Simulation summary

| Crystal | Space group | Theory | Result |
|---|---|---|---|
| ordered K0.25Li0.75CaCl3 | No. 204 | r²SCAN+rVV10 | n(K 3p) per atom summed over filled states 6.0; occupied K 3p band centre relative to the VBM -11.62 eV; n(Cl 3p) per atom summed over filled states 5.8; occupied Cl 3p band centre relative to the VBM -1.17 eV |
| YWFe6Co5 | Imm2 | r²SCAN+SOC | anisotropy constant K 0.89 MJ/m³; magnetocrystalline anisotropy (MCA) 0.086 meV per magnetic atom; anisotropy field B_a 1.4 T; magnetic hardness parameter κ 0.66; theoretical (BH)_max 512 kJ/m³; spin part of the magnetisation 1.60 T |
| Cl9K2Nb3 | No. 12 | r²SCAN+rVV10 | n(K 3p) per atom summed over filled states 6.0; occupied K 3p band centre relative to the VBM -13.55 eV; n(Nb 4d) per atom summed over filled states 3.8; occupied Nb 4d band centre relative to the VBM -3.10 eV; n(Cl 3p) per atom summed over filled states 5.4; occupied Cl 3p band centre relative to the VBM -4.24 eV |
| Cl6MgMnRb | No. 5 | r²SCAN+U+rVV10 shifted to the HSE06 gap | refractive index in the long-wavelength limit 1.76; high-frequency dielectric constant ε_∞ 3.11; RI at 589 nm 1.76; birefringence in the long-wavelength limit 0.205; birefringence at 589 nm 0.339; optical absorption edge at 1 μm⁻¹ (direct transitions only) 1.90 eV |
| MnO6TiV2 | No. 1 | r²SCAN+U | stiffness coefficient c45 -14.3 GPa; stiffness coefficient c46 -3.3 GPa; stiffness coefficient c56 -6.2 GPa |
| Y2PdAuAl4 | Amm2 | r2SCAN | V/N 19.1 Å³/atom |
| Al3Pd2Sc2 | No. 12 | r2SCAN | stiffness coefficient c46 -4.0 GPa |
| LiSe4UY | No. 74 | r²SCAN+rVV10 shifted to the HSE06 gap | theoretical absorption onset energy minus bandgap 0.10 eV; optical absorption edge at 10 μm⁻¹ (direct transitions only) 2.58 eV; linear absorption coefficient (direct transitions, 589 nm) 0.00 per μm; ideal solar cell efficiency for a 0.5 μm thick absorber with direct absorption only 14.2 % |